Computed values

Calculations on a Si dangling bond (backed by three Si) with added O near the interface of SiO2 on Si0.75Ge0.25(001) strained to Si (at a depth of 0.8 Å in the Si0.75Ge0.25 from interface 2) with HISS (remark: one site in one model; the site was built around H, so may be tight; a lower structure may be missing; the passivant also bonds to other atoms; not checked against measurements) yield an energy released on binding a free O atom, with the defect in charge state -1 both before and after of 6.10 eV, an E_bind(O) (relative to the isolated atom, εF at the VBM of Si0.75Ge0.25, positive if exothermic) of 5.10 eV, an O binding energy relative to the gas-phase atom (positive when bound, EF midway between the VBM and CBM of Si0.75Ge0.25) of 5.69 eV and a binding energy with respect to free atomic oxygen for a Fermi level at the Si0.75Ge0.25 conduction-band edge (positive means favourable) of 6.10 eV.